Simulation summary

According to r2SCAN, tetragonal SrPd6As2 (P4/mmm, No. 123) has an interband ε_2 at 3 eV of 8.3 and an interband ε_2 at 5 eV of 4.3. According to r2SCAN+rVV10 shifted to the HSE06 gap, triclinic C13H4O2S5 (P-1, No. 2) has a refractive index n at 26° from [100] (λ = 589 nm) of 1.91, a n (λ = 589 nm, E at 22° to c) of 2.48 and a principal refractive index at 589 nm (47° from b) of 2.66. According to r2SCAN, tetragonal Pd5TlSe (P4/mmm, No. 123) has a selenium 4p occupation number per atom of 4.3 and an E_F-referenced center of mass of the occupied Se 4p partial DOS of -5.67 eV. At the r2SCAN level, tetragonal LaPdAuSi2 (I-4m2, No. 119) shows an average Bader volume of La of 20.8 Å³, an average Bader volume of Pd of 19.1 Å³, an average Bader volume of Au of 22.0 Å³ and an average Bader volume of Si of 16.3 Å³.